DFT results

[PET-MAD-S 1.6 (machine-learned potential)] NaCl-type ScS, F at the S position (F_{S}), 1 in 16: substitution energy E_sub = -0.24 eV
[hybrid DFT (HSE06)] Mg2ZrO4 [C2/m], (010) surface, 5.0 Å film: calculated E_g (direct) = 2.186 eV
[DFT (r2SCAN)] PtPd8Zn2 [C2/m]: lattice constant a = 14.02 angstrom, b lattice parameter = 3.917 angstrom, c = 6.105 angstrom, density ρ = 12.08 g cm⁻³, mean nearest-neighbour (NN) spacing = 2.712 angstrom, cell angle beta (conventional cell) = 105.2 degrees
[DFT (r2SCAN)] Y6Sb2As3Te [#2], Mo at the Sb position (Mo_{Sb}), 1 in 6: electronic density of states near the Fermi level (within about 0.4 eV) = 0.254 states/eV per atom, spin polarisation in the vicinity of the Fermi level = -9.47 %, max. atomic spin moment m_s = 1.936 Bohr magnetons